DFT results

Task: estimate the LAK on r²SCAN geometries result for Bi-doped GaAs (F-43m, 6.25% of As sites substituted, 1.4×10²¹ cm⁻³) (periodic dopants in charge state q = 0, undoped lattice parameters from r2SCAN, w/o SOC) (remark: not checked against measurements).
Answer: free carriers per dopant in the host bands 0.00

Q: What does r²SCAN on r²SCAN+rVV10 geometries give for a surface Al atom (bonded to 6 Ru and 4 Al, and to Ta of the adsorbate; level with the adsorbate-free surface's top heavy atom) beside intact adsorbed TaF5 on bare RuAl (110) substrate (surface concentration Γ = 1.00 nm⁻²)?
A: The Bader charge on Al in the ground state is 1.79 e and the Bader atomic charge q(Al) in the core-hole final state, hole charge counted is 0.33 e.

Task: estimate the a collision-limit estimate on PBE0-D3(BJ) result for the gas-phase reaction SiF3(NCO) → SiF3 + NCO (remark: not checked against measurements).
Answer: upper-bound log10 k(p→∞) at 200 °C, with k in s⁻¹ -39.2, upper-bound log10 k(p→∞) at 300 °C, with k in s⁻¹ -29.1 and upper-bound log10 k(p→∞) at 400 °C, with k in s⁻¹ -22.1

Task: estimate the transition-state theory on rev-vdW-DF2//r²SCAN+rVV10 result for diethyl sulfide adsorbed on a-SiO2 slab with 4.1 surface OH per nm² (1.45 nm² supercell) (remark: not checked against measurements; one patch of a glass that a learned potential made; the slab has a lower form).
Answer: E_a(molecular desorption, 250 °C) in the Arrhenius rate law 0.85 eV, log10 of the rate coefficient for molecular desorption in s⁻¹ at 150 °C 5.9, log10 of the rate coefficient for molecular desorption in s⁻¹ at 250 °C 7.8, log10 of the rate coefficient for molecular desorption in s⁻¹ at 350 °C 9.1 and log10 of the rate coefficient for molecular desorption in s⁻¹ at 450 °C 10.1

Q: What does r²SCAN give for an O atom (bonded to 2 Ga and 2 Zn; 2.82 Å from the defect) at an O vacancy holding one H (charge -1; as H on metal; the missing O was bonded to 1 Ga and 2 Zn; nearest metals Zn at 1.6 Å, Ga at 1.6 Å, Zn at 2.2 Å, Zn at 2.6 Å and In at 3.3 Å) in amorphous oxide with a metal composition of In:Ga:Zn = 2:1:1 (remark: such values missed their lab check; a learned potential made the glass; the structure isn't a minimum in HSE06; it may ionize in a larger cell; metals trap two of the electrons, and in HSE06 such forms are almost never as stable as charge +1)?
A: The NQCC C_Q for ¹⁷O is 2.00 MHz and the quadrupole asymmetry parameter η is 0.78.

Q: What does one-shot HSE06 on r²SCAN+rVV10 orbitals and geometries give for a freestanding (111)-oriented nonpolar Pbcn ZrO2 thin film with a thickness of 5 cation layers (indexing cell: 5.0 × 5.6 × 5.2 Å, surface substitution: O → 2 F, count on each face: 2 per 48 Å² cell) (remark: not checked against measurements)?
A: The energy of the parent bulk crystal relative to the bulk monoclinic (P21/c) phase is 108.6 meV per cation.

Task: estimate the r²SCAN result for the 30-degree Shockley partial in zinc telluride (ZnTe) [F-43m] (1/6⟨112⟩(111) slip system, line along ⟨110⟩, most stable core structure found, dipole array with a core–core distance of 21 Å) (remark: not checked against measurements).
Answer: smallest bond angle in the zinc-core dislocation structure 93 °, largest bond angle in the Zn core 125 °, lower bound of the signed atomic volume change (Voronoi, vs. bulk) at the zinc core -2.4 % and most positive relative deviation of an atom's Voronoi cell volume from its bulk value at the Zn core 14.9 %

Q: What does RPBE ΔSCF on r²SCAN+rVV10 geometries give for a C atom (bonded to H, 2 C and Co; one of 5 alike) of intact adsorbed CoCp(CO)2 on Ir(111) with a quarter monolayer of O adsorbed at fcc hollows in a (2×2) pattern (surface concentration Γ = 0.98 nm⁻²) (remark: not checked against measurements; partly dissociated, with a bond stretched by over 18%; at best metastable, as a reacted form is lower; a bond of the surface opens)?
A: The core-level C 1s binding-energy shift (relative to C bonded to H, 2 C and Co in gaseous CoCp(CO)2, after adding the adsorbate-free surface's work function) is -1.43 eV.

Task: estimate the transition-state theory on optB88-vdW//r²SCAN+rVV10 result for the reaction Hf(NMe2)4 → C8H23HfN4* + H* (by C-H scission; Hf(NMe2)4 = tetrakis(dimethylamido)hafnium) at a full inhibitor layer of trimethoxy(propyl)silane (bound by Si(nPr)(OMe)3 → SiC6H15O3* + ½ H2; 1.8 per nm²) on bare Pt(111) surface (surface cell area 1.67 nm², p = 10 Pa) (remark: not checked against measurements; assumes that the H is carried off; with estimated vibrations).
Answer: common logarithm of the net per-site reaction rate in s⁻¹ at 150 °C, competition from other reactions ignored -0.9, common logarithm of the net per-site reaction rate in s⁻¹ at 250 °C, competition from other reactions ignored -1.9 and common logarithm of the net per-site reaction rate in s⁻¹ at 350 °C, competition from other reactions ignored -2.6

Q: What does PBEsol give for B at the Rh/TiN coincidence phase boundary with (111) planes facing each other and Ti-terminated TiN (1.00 nm² of interface per solute atom, surface cell ratio 16:13, relative rotation 13.9°, residual TiN strain -0.4% / -0.4%) (remark: the same calculation in r2SCAN missed its lab check; an idealized interface, with no sites tried inside the TiN; the conductor would break within itself first)?
A: The Rice-Wang embrittlement energy per solute atom, signed negative for embrittlers and positive for cohesion enhancers, solute ending up on the Rh fracture surface is 0.00 eV.

Q: What does r²SCAN on r²SCAN+rVV10 geometries give for a free-standing (110) film of 6 cation layers cut from tetragonal (P42/nmc) HfO2 (indexed on a 3.6 × 3.6 × 5.2 Å cell, with 3 H2O taken up on each face per 26 Å² cell) (remark: not checked against measurements; some molecules are loosely bound and turn easily; sensitive to the arrangement of H)?
A: The absolute value of the vacuum-level discontinuity across the film is 0.01 eV.

Q: What does ωB97M-V//r²SCAN+rVV10 give for the reaction NH3(g) + H* → NH2* + H2(g) (exchange with a surface group; the two bonds swap partners) at a surface C atom at a step's edge on 4H-SiC(0001) with bilayer steps and an adsorbed H layer (2.62 nm² surface cell) (remark: not checked against measurements)?
A: The energy of the separated products relative to the separated reactants is 1.50 eV.

Task: estimate the r²SCAN+rVV10 result for a single Na atom adsorbed on a suspended 2H-WS2 monolayer (remark: a shallow level, mostly set by the cell's size; depends on the cell's size; such values missed their lab check).
Answer: charge-state transition level (+1/0) referenced to the VBM 1.58 eV, charge-state transition level (+1/0) under the CBM 0.39 eV and charge-state transition energy E(+1/0) on the absolute vacuum scale -4.37 eV

Q: What does transition-state theory on r²SCAN+rVV10 give for the reaction RuO4 → RuO3* + O* at a full inhibitor layer of trimethoxy(propyl)silane (bound by Si(nPr)(OMe)3 → SiC6H15O3* + ½ H2; 1.9 per nm²) on bare Ru(0001) surface (surface cell area 1.57 nm², p = 10 Pa) (remark: not checked against measurements; a structure isn't fully relaxed; from a constrained structure, not a true saddle; with estimated vibrations)?
A: The common logarithm of the net per-site reaction rate in s⁻¹ at 150 °C, competition from other reactions ignored is 4.3, the common logarithm of the net per-site reaction rate in s⁻¹ at 250 °C, competition from other reactions ignored is 4.3 and the common logarithm of the net per-site reaction rate in s⁻¹ at 350 °C, competition from other reactions ignored is 4.2.

Task: estimate the r²SCAN + Kubo-Greenwood on PBEsol geometries result for O atoms randomly occupying interstitial sites in titanium disilicide (TiSi2) [Cmcm] (defect-to-lattice-site ratio 3.0:100, frozen ions, orientationally averaged) (remark: not checked against measurements).
Answer: ρ_0 89.6 uOhm cm and ratio of residual resistivity ρ_0 to defect content 30 μΩ cm per % of sites

Q: What does r²SCAN+rVV10 give for the reaction Hf(NMe2)4 → C8H23HfN4* + H* (by C-H scission; Hf(NMe2)4 = tetrakis(dimethylamido)hafnium) at a full inhibitor layer of 2,2,6,6-tetramethyl-3,5-heptanedione (enol) (bound by Hthd → C11H19O2* + ½ H2; 1.3 per nm²), less one molecule per cell, on bare W(110) surface (1.48 nm² supercell) (remark: not checked against measurements)?
A: The saddle-point energy relative to the isolated reactants is -2.93 eV, the E_a from the adsorbed state is 0.42 eV, the ΔE_TS, inhibited minus uninhibited surface, each at its best site is 0.69 eV and the reaction energy from the separated reactants to the adsorbed products is -4.12 eV.

Q: What does r²SCAN give for a Ga atom (bonded to 5 O at 1.84 to 2.11 Å) in amorphous form of InGaZnO4 (defect-free, melt-quenched sample 2) (remark: such values missed their lab check; a learned potential made the glass)?
A: The C_Q (e²qQ/h) of ⁷¹Ga is -18.3 MHz and the quadrupole asymmetry parameter η is 0.06.

Task: estimate the transition-state theory with Eckart tunneling on CCSD(T)//ωB97X-D3(BJ) result for the gas-phase reaction BCl3 + NH3 → BCl2NH2 + HCl (remark: the same calculation in ωB97M-V missed its lab check on rates).
Answer: log10 rate constant (cm3 molecule-1 s-1, 100 °C, high-P limit) -16.8, log10 rate constant (cm3 molecule-1 s-1, 200 °C, high-P limit) -16.0, log10 rate constant (cm3 molecule-1 s-1, 300 °C, high-P limit) -15.5 and log10 rate constant (cm3 molecule-1 s-1, 400 °C, high-P limit) -15.1

Task: estimate the transition-state theory on ωB97M-V//r²SCAN+rVV10 with a CCSD(T) cluster correction result for the reaction GaCl3(g) + H* → GaCl2* + HCl(g) (exchange with a surface group; the two bonds swap partners) at a surface Si atom on (110) face of silicon capped with hydrogen atoms (1.25 nm² surface cell) (remark: not checked against measurements; a higher saddle may lie on the way; other bonds change too).
Answer: log10 of the number of barrier crossings per second per free site from the gas at 1 Torr, 400 °C -7.0, log10 of the number of barrier crossings per second per free site from the gas at 1 Torr, 600 °C -4.9, log10 of the number of barrier crossings per second per free site from the gas at 1 Torr, 800 °C -3.5, log10 of the number of barrier crossings per second per free site from the gas at 1 Torr, 1000 °C -2.5, log₁₀ of the first-order rate constant for reaction from the adsorbed state, in s⁻¹, at 400 °C 0.3 and log₁₀ of the first-order rate constant for reaction from the adsorbed state, in s⁻¹, at 600 °C 3.2

Q: What does r²SCAN on PBEsol geometries give for H atoms randomly occupying interstitial sites in titanium (Ti) [P63/mmc] (defect-to-lattice-site ratio 12.0:100)?
A: The DOS at E_F is 0.99 states/(eV atom).

Task: estimate the ωB97M-V//ωB97X-D3(BJ) result for the gas-phase ion-pair formation e⁻ + SiCl3(NEtMe) → SiCl2(NEtMe)⁺ + Cl⁻ + e⁻ (remark: not checked against measurements).
Answer: thermochemical onset at 0 K 7.72 eV

Task: estimate the r²SCAN+rVV10 result for zinc blende GaN with Sc on 33.3% of the cation sites (stress-free, one quasi-random Ga32Sc16N48 cell) (remark: not checked against measurements).
Answer: total energy difference with respect to the wurtzite phase 57.9 meV per formula unit

Q: What does r²SCAN+rVV10 give for (Gd, Ga)-codoped ZrO2 in the antipolar Pbca structure (6.25% and 6.25% cation substitution, respectively, with compensating vacancies at 3.12% of O sites) (stress-free, Zr28Gd2Ga2O62 SQS supercell, one configuration)?
A: The unit-cell volume per cation site is 33.80 Å³.

Task: estimate the r²SCAN result for the asymmetric 51.7° grain boundary (6 -8 5)/(2 0 -1) (Σ25) in L12 Al3Sc.
Answer: circumradius of the largest empty Delaunay sphere through the nuclei 2.33 Å

Q: What does optB88-vdW//r²SCAN+rVV10 give for the reaction HfCp(NMe2)3 → C11H22HfN3* + H* (by C-H scission; HfCp(NMe2)3 = (cyclopentadienyl)tris(dimethylamido)hafnium) at a full inhibitor layer of hexafluoroacetylacetone (enol) (bound by Hhfac → C5HO2F6* + ½ H2; 2.7 per nm²), less one molecule per cell, on bare Cu(111) surface (1.48 nm² supercell) (remark: not checked against measurements; an unconfirmed saddle; the inhibitors move aside, over an unknown barrier)?
A: The saddle-point energy relative to the isolated reactants is -0.78 eV, the E_a from the adsorbed state is 0.64 eV and the ΔE_TS, inhibited minus uninhibited surface, each at its best site is -0.25 eV.

Q: What does LDA give for perovskite SrTiO3 ((001) film at -0.5% biaxial strain, space group I4/mcm) (remark: not checked against measurements)?
A: The ΔE_strain relative to the unstrained structure is 0.7 meV per formula unit and the mean biaxial stress (negative if compressive) is -0.9 GPa.

Q: What does r²SCAN+rVV10 give for the reaction P-O + HCl → P-Cl + H-O of one molecule with one P-O bond in PSG with a cation fraction P/(P + Si) of 1/9 (model Si32P4O74) (one typical scissile bond of 1.57 Å, first coordination shell of the attacked P: 4 O, of the leaving O: 1 P and 1 Si subtending 134°) (remark: this method missed its lab check on reaction energies; the glass is a bond-switching model)?
A: The ΔG_r (T = 25 °C, p_i = 1 bar for every gas) is 0.99 eV, the ΔG_r (T = 400 °C, p_i = 1 bar for every gas) is 1.54 eV and the ΔG_r (T = 900 °C, p_i = 1 bar for every gas) is 2.24 eV.

Q: What does scalar-relativistic MP2 give for a pair of neutral Cu and Ba atoms in vacuum (state: lowest found, energy reference: free atoms) (remark: not checked against measurements)?
A: The interaction energy at a separation of 1 Å is 161.3 eV, the interaction energy at a separation of 1.1 Å is 100.9 eV, the interaction energy at a separation of 2 Å is 1.273 eV, the interaction energy at a separation of 2.2 Å is -0.192 eV and the interaction energy at a separation of 2.4 Å is -0.932 eV.

Q: What does r²SCAN+rVV10 give for Mn_5 cluster on monolayer MoS2 (lowest-energy 3D or upright configuration)?
A: The minimum intra-cluster Mn-Mn bond length is 2.57 Å, the d_min(S_surf) is 2.31 Å, the total Bader charge of the cluster is 2.13 e, the total Hirshfeld spin moment of the cluster is 3.3 μ_B and the cluster–support adhesion energy, E_adh (gas-phase cluster fixed in the adsorbed geometry as reference, positive for binding) is 3.65 eV.

Q: What does RPBE give for Ag_6 cluster on bare TaN(100) with a distorted cubic structure of the substrate (lowest-energy geometry found, no chemical reaction with the support) (remark: the same calculation in r2SCAN+rVV10 missed its lab check; a larger cell may hold a lower, longer shape; a soft, vacancy-free slab, unlike the real crystal)?
A: The binding energy of one atom to the rest of the adsorbed cluster, relative to an isolated adatom (positive if bound) is 0.51 eV.

Q: What does r²SCAN give for an extra La atom in amorphous Ru50Ta50 (relaxed from the largest voids, mean over sites) (remark: this method missed its lab check; a learned potential made the glass; other atoms move most in some hops; single hops understate the barrier to diffusion)?
A: The migration barrier of the lowest-energy single hop, relative to its starting site is 1.87 eV.

Task: estimate the r²SCAN-D4/SMD//B3LYP-D4 result for the aqueous reaction Br2 + S(GeH3)(GeH2OH) → SBr(GeH3) + GeH2Br(OH) (undissociated molecules at 1 mol/L in pure water, no explicit solvent) (remark: checked against only a few measurements).
Answer: ΔG_rxn at 25 °C -74.1 kJ/mol